Relaxed structures from a DFT study of these cases:
- bulk polar (Pca21) Hf0.5Zr0.5O2; ordered alloy, stress-free
- bulk rock-salt TaN; stress-free
- a shorted capacitor of polar (Pca21) Hf0.5Zr0.5O2 (001) between Ta-ended TaN(111) electrodes; 8 cation planes thick, ordered alloy, rock-salt TaN strained to fit the film, abrupt single-domain model

They can include metastable forms, forms that only their symmetry keeps from distorting, and reference structures, such as a clean host or a free molecule. Many lattices were held, and may come from another functional. Learned potentials proposed many of the starting structures, and made any amorphous part.

A periodic stack of film and electrode (24 Hf, 30 N, 102 O, 40 Ta and 24 Zr atoms), relaxed in r2SCAN+rVV10 with its third lattice vector free:
220
Lattice="5.2453 0 0 0.0046 15.1053 0 1.1315 -2.4891 31.382" pbc="T T T"
Hf 0.057 9.893 0.065
O 0.879 6.461 0.707
O 3.545 10.818 0.713
O 3.552 0.83 0.788
O 0.888 1.372 0.789
O 3.466 5.765 0.772
O 0.918 11.496 0.885
O 1.428 3.821 1.083
O 4.182 8.408 1.058
O 1.541 8.864 1.092
O 4.091 13.463 1.1
O 1.468 13.914 1.087
O 4.106 3.407 1.163
Hf 0.241 7.458 2.441
Zr 2.865 9.9 2.437
Hf 0.208 2.441 2.461
Zr 2.828 4.762 2.461
Hf 0.229 12.568 2.471
Zr 2.84 14.879 2.454
O 1.972 1.45 3.216
O 4.605 5.81 3.204
O 1.974 6.476 3.182
O 4.614 10.887 3.225
O 4.593 0.786 3.254
O 1.977 11.532 3.257
O 3.898 3.434 3.718
O 1.246 3.801 3.693
O 3.905 8.494 3.656
O 1.257 8.849 3.669
O 3.898 13.528 3.716
O 1.266 13.905 3.719
Hf 5.133 -0.237 5.009
Zr 2.523 2.428 5.001
Hf 5.141 4.795 4.982
Zr 2.533 7.484 4.956
Hf 5.161 9.84 4.967
Zr 2.526 12.521 5.019
O 3.394 0.743 5.744
O 0.759 1.434 5.742
O 3.391 5.778 5.679
O 0.767 6.483 5.698
O 3.411 10.827 5.708
O 0.778 11.507 5.765
O 4.105 3.425 6.245
O 1.458 3.812 6.233
O 4.115 8.47 6.216
O 1.476 8.854 6.218
O 4.108 13.496 6.284
O 1.46 13.89 6.281
Hf 5.469 2.448 7.519
Zr 2.851 4.806 7.5
Hf 5.482 7.499 7.484
Zr 2.854 9.855 7.507
Hf 5.493 12.534 7.547
Zr 2.859 -0.24 7.557
O 1.987 1.469 8.223
O 4.624 5.804 8.206
O 1.993 6.522 8.187
O 4.621 10.85 8.25
O 4.608 0.769 8.298
O 1.991 11.551 8.268
O 3.913 3.436 8.759
O 1.275 3.82 8.762
O 3.922 8.48 8.755
O 1.273 8.869 8.754
O 3.928 13.5 8.843
O 1.283 13.899 8.843
Zr 2.532 2.435 10.039
Hf 5.142 4.793 10.007
Zr 2.521 7.494 10.011
Hf 5.152 9.842 10.031
Hf 5.128 -0.261 10.104
Zr 2.511 12.537 10.11
O 0.755 1.446 10.749
O 3.375 5.773 10.685
O 0.75 6.491 10.721
O 3.39 10.814 10.731
O 3.389 0.739 10.825
O 0.762 11.516 10.846
O 4.096 3.431 11.265
O 1.452 3.808 11.278
O 4.097 8.475 11.288
O 1.454 8.856 11.273
O 4.095 13.484 11.414
O 1.449 13.903 11.409
Hf 5.456 2.447 12.522
Zr 2.836 4.834 12.518
Hf 5.472 7.478 12.524
Zr 2.835 9.857 12.535
Zr 2.877 -0.231 12.678
Hf 5.507 12.531 12.67
O 4.622 5.782 13.204
O 1.996 6.547 13.195
O 1.964 1.485 13.264
O 4.587 10.837 13.317
O 2.042 11.579 13.315
O 4.664 0.752 13.354
O 3.882 3.435 13.76
O 1.236 3.823 13.798
O 3.893 8.473 13.821
O 1.255 8.872 13.793
O 3.983 13.464 13.992
O 1.331 13.934 13.988
Zr 2.475 2.538 15.058
Hf 5.068 4.757 15.054
Zr 2.463 7.516 15.082
Hf 5.099 9.742 15.071
Hf 5.094 -0.251 15.215
Zr 2.496 12.533 15.217
O 3.359 0.763 15.633
O 0.8 11.465 15.639
O 3.33 5.761 15.657
O 0.703 6.503 15.693
O 0.942 1.227 16.189
O 3.645 11.056 16.191
O 3.996 3.34 16.25
O 1.301 3.784 16.328
O 1.341 8.923 16.321
O 3.962 8.511 16.376
O 1.237 13.713 16.574
O 3.89 13.666 16.61
Zr 2.488 0.067 17.438
Hf 5.148 12.204 17.381
Hf 5.431 7.415 17.528
Zr 2.764 4.876 17.564
Hf 5.409 2.558 17.769
Zr 2.809 9.718 17.844
O 1.51 11.236 18.215
O 3.988 1.179 18.26
O 1.075 5.773 18.281
O 3.752 6.535 18.255
O 4.254 3.992 18.548
O 1.737 8.171 18.609
O 1.322 1.023 18.871
O 4.134 11.169 18.86
O 1.681 3.535 18.965
O 4.535 8.627 19.172
O 5.485 13.138 19.341
O 2.886 -0.835 19.375
Ta 1.28 11.337 20.246
Ta 3.981 0.988 20.296
Ta 1.12 5.368 20.266
Ta 3.855 6.86 20.283
Ta 1.099 -0.455 20.549
Ta 3.934 3.898 20.478
Ta 1.158 8.471 20.473
Ta 3.735 12.716 20.493
Ta 1.182 2.396 20.551
Ta 3.823 9.937 20.595
N 2.235 0.916 21.626
N 2.132 3.946 21.632
N 2.092 6.849 21.557
N 1.923 12.878 21.573
N 4.543 -0.68 21.755
N 4.64 5.439 21.85
N 2.044 9.945 21.773
N 4.646 2.386 21.91
N 4.626 8.379 21.869
N 4.638 11.452 21.9
Ta 2.723 -0.651 23.02
Ta 5.648 0.818 23.098
Ta 2.75 2.368 23.099
Ta 5.711 3.917 23.111
Ta 2.745 5.403 23.057
Ta 5.684 6.943 23.093
Ta 2.699 8.362 23.104
Ta 2.694 11.509 23.131
Ta 5.667 12.993 23.122
Ta 5.609 9.96 23.179
N 3.79 0.831 24.233
N 3.808 3.884 24.217
N 3.824 6.921 24.245
N 3.714 9.96 24.259
N 3.784 12.997 24.284
N 0.997 2.36 24.538
N 1.025 -0.655 24.606
N 1.003 5.407 24.573
N 0.987 8.445 24.599
N 0.98 11.467 24.614
Ta 4.398 -0.629 25.746
Ta 2.068 0.886 25.737
Ta 4.383 2.38 25.693
Ta 2.069 3.864 25.716
Ta 4.362 5.405 25.665
Ta 2.056 6.931 25.711
Ta 4.362 8.458 25.697
Ta 2.051 9.941 25.784
Ta 4.366 11.475 25.768
Ta 2.057 12.937 25.807
N 5.408 0.908 27.13
N 5.399 3.856 27.1
N 5.365 6.935 27.081
N 2.776 -0.614 27.25
N 2.759 2.385 27.224
N 2.762 5.39 27.196
N 2.732 8.422 27.228
N 5.363 9.917 27.165
N 5.373 12.931 27.164
N 2.736 11.401 27.298
Ta 4.564 -0.594 28.549
Ta 4.488 2.412 28.521
Ta 1.894 3.92 28.542
Ta 4.554 5.361 28.481
Ta 1.858 6.867 28.524
Ta 4.453 8.379 28.507
Ta 1.883 -2.143 28.588
Ta 1.893 0.863 28.569
Ta 1.838 9.924 28.624
Ta 4.534 11.409 28.613
O 5.334 6.913 29.748
O 5.434 3.845 29.828
O 5.375 1.04 29.875
O 2.631 2.398 29.887
O 2.659 8.36 29.886
O 5.331 9.763 29.854
Zr 3.644 -0.192 31.314
Zr 3.727 4.911 31.316
Zr 3.686 9.982 31.291
Hf 6.287 12.447 31.342
Hf 6.274 2.35 31.376

A periodic stack of film and electrode (24 Hf, 30 N, 102 O, 40 Ta and 24 Zr atoms), relaxed in r2SCAN+rVV10 with its third lattice vector free:
220
Lattice="5.2453 0 0 0.0046 15.1053 0 2.2834 -1.984 31.0747" pbc="T T T"
O 0.777 6.578 0.651
O 3.418 11.025 0.658
O 3.489 1.01 0.795
O 0.85 1.503 0.814
O 3.448 5.944 0.763
O 0.807 11.659 0.796
O 4.047 8.58 0.994
O 1.399 9.036 0.985
O 1.403 4.003 1.138
O 4.046 13.622 1.141
O 4.047 3.528 1.183
O 1.399 14.096 1.188
Hf 5.382 7.619 2.403
Zr 2.754 10.039 2.419
Zr 2.79 -0.031 2.518
Hf 5.418 2.583 2.511
Zr 2.799 4.949 2.517
Hf 5.417 12.707 2.514
O 1.911 6.683 3.095
O 4.533 10.997 3.139
O 4.569 0.917 3.241
O 1.941 1.651 3.22
O 4.559 5.963 3.19
O 1.922 11.71 3.185
O 3.82 8.633 3.61
O 1.171 9.021 3.612
O 3.865 3.58 3.732
O 1.211 3.992 3.713
O 3.854 13.663 3.721
O 1.219 14.071 3.742
Hf 5.072 -0.087 5.048
Hf 5.074 4.95 5.017
Zr 2.443 7.645 4.958
Hf 5.064 9.991 4.955
Zr 2.448 12.683 5.037
Zr 2.455 2.609 5.055
O 3.29 5.916 5.618
O 0.681 6.671 5.648
O 3.309 10.946 5.631
O 3.303 0.875 5.687
O 0.673 1.631 5.702
O 0.663 11.698 5.663
O 4.019 8.604 6.191
O 1.374 9.035 6.191
O 4.018 3.581 6.26
O 1.368 4 6.252
O 4.014 13.634 6.271
O 1.37 14.059 6.275
Hf 5.408 2.622 7.544
Zr 2.784 4.978 7.535
Hf 5.414 7.672 7.496
Zr 2.788 9.998 7.51
Hf 5.415 12.686 7.547
Zr 2.789 -0.082 7.567
O 1.938 6.716 8.136
O 1.95 11.737 8.145
O 4.569 0.897 8.205
O 1.946 1.668 8.16
O 4.577 5.945 8.15
O 4.566 10.964 8.171
O 3.87 8.613 8.747
O 3.869 3.589 8.768
O 1.227 4.007 8.766
O 1.222 9.047 8.752
O 3.878 13.639 8.802
O 1.231 14.067 8.8
Zr 2.461 2.605 10.049
Hf 5.075 4.964 10.03
Zr 2.443 7.665 10.043
Hf 5.06 9.988 10.044
Hf 5.068 -0.101 10.074
Zr 2.442 12.676 10.082
O 3.283 5.908 10.629
O 3.296 0.862 10.692
O 5.909 1.645 10.669
O 5.91 6.694 10.673
O 3.278 10.925 10.653
O 5.889 11.728 10.671
O 4.017 3.58 11.276
O 1.372 3.999 11.27
O 3.997 8.603 11.296
O 1.358 9.048 11.297
O 4.005 13.631 11.333
O 1.359 14.073 11.335
Hf 5.417 2.613 12.522
Zr 2.787 4.973 12.54
Zr 2.81 -0.106 12.61
Hf 5.423 7.685 12.555
Zr 2.79 10.007 12.598
Hf 5.419 12.674 12.595
O 1.965 1.671 13.138
O 4.603 5.915 13.128
O 4.616 10.902 13.134
O 1.986 11.791 13.115
O 4.612 0.875 13.202
O 1.957 6.718 13.153
O 3.892 3.569 13.784
O 1.24 3.979 13.776
O 3.895 8.579 13.843
O 1.236 9.046 13.843
O 3.903 13.606 13.873
O 1.257 14.079 13.879
Zr 2.49 2.573 15.007
Hf 5.078 4.98 14.998
Hf 5.051 -0.115 15.112
Zr 2.442 7.638 15.096
Hf 5.018 9.963 15.098
Zr 2.393 12.684 15.132
O 3.203 10.877 15.476
O 5.827 11.763 15.545
O 3.287 0.834 15.575
O 3.31 5.894 15.588
O 5.898 6.687 15.674
O 5.989 1.592 15.759
O 4.036 3.589 16.331
O 1.346 4.017 16.279
O 3.906 8.546 16.449
O 1.284 9.044 16.38
O 3.924 13.625 16.426
O 1.231 -0.98 16.5
Hf 5.503 2.677 17.469
Zr 2.792 4.845 17.543
Hf 5.486 7.711 17.605
Zr 2.697 10.05 17.553
Hf 5.342 12.642 17.58
Zr 2.83 -0.236 17.732
O 4.644 10.725 17.831
O 2.04 12 17.86
O 4.038 1.337 18.064
O 1.815 6.498 18.088
O 4.465 6.099 18.535
O 6.476 1.416 18.941
Ta 1.898 3.222 19.946
Ta 4.61 10.606 19.869
Ta 1.978 12.05 19.934
Ta 4.398 1.485 20.054
Ta 4.446 4.552 20.063
Ta 1.887 6.155 20.12
Ta 1.888 9.103 20.231
Ta 4.382 7.529 20.251
Ta 4.428 13.524 20.3
Ta 1.793 -0.055 20.397
N 5.389 2.987 21.243
N 5.471 6.021 21.35
N 5.322 9.124 21.316
N 5.426 11.996 21.326
N 2.672 1.612 21.425
N 5.217 0.055 21.483
N 2.687 4.523 21.507
N 2.692 10.648 21.513
N 2.643 7.605 21.611
N 2.581 13.55 21.566
Ta 3.683 6.064 22.644
Ta 6.066 4.429 22.73
Ta 6.069 7.593 22.736
Ta 3.719 9.157 22.734
Ta 3.529 0.049 22.804
Ta 6.044 1.572 22.766
Ta 3.725 2.952 22.751
Ta 6.034 10.601 22.774
Ta 3.639 12.183 22.785
Ta 5.951 13.529 22.811
N 1.849 6.023 23.786
N 1.873 9.114 23.863
N 6.963 -0.029 23.983
N 1.903 2.922 23.981
N 1.787 12.174 24.038
N 4.274 4.547 24.143
N 4.28 7.599 24.141
N 4.284 10.69 24.234
N 4.304 -1.421 24.277
N 4.358 1.423 24.28
Ta 5.36 6.078 25.216
Ta 2.425 7.549 25.236
Ta 5.335 3.068 25.306
Ta 2.394 4.547 25.262
Ta 5.363 9.127 25.262
Ta 2.403 10.604 25.354
Ta 2.523 -1.409 25.514
Ta 2.5 1.393 25.5
Ta 5.329 12.199 25.53
Ta 5.384 -0.022 25.575
N 3.422 6.098 26.572
N 3.424 9.027 26.61
N 3.425 3.125 26.674
N 5.995 4.629 26.72
N 5.992 7.558 26.691
N 5.983 10.51 26.815
N 3.393 12.014 26.828
N 3.641 -0.009 26.923
N 5.96 1.662 26.908
N 6.306 -1.525 27.061
Ta 4.245 4.677 27.953
Ta 6.915 6.111 27.991
Ta 4.279 7.543 27.97
Ta 6.886 8.978 27.993
Ta 4.507 -1.7 28.087
Ta 7.122 0.258 28.09
Ta 6.839 3.228 28.052
Ta 4.222 10.426 28.054
Ta 4.226 1.804 28.208
Ta 6.887 11.845 28.238
O 2.665 -1.423 29.129
O 5.231 0.008 29.085
O 3.314 3.404 29.308
O 5.958 4.807 29.323
O 3.464 6.13 29.322
O 3.339 8.839 29.332
O 6.118 7.519 29.365
O 5.948 10.251 29.353
O 5.862 2.24 29.684
O 3.231 11.424 29.692
O 3.019 1.044 29.798
O 5.687 12.654 29.785
Hf 7.379 2.871 31.044
Zr 4.771 5.512 31.031
Hf 7.393 8.124 31.036
Zr 4.749 0.58 31.055
Zr 4.746 10.759 31.062
Hf 7.38 13.075 31.061
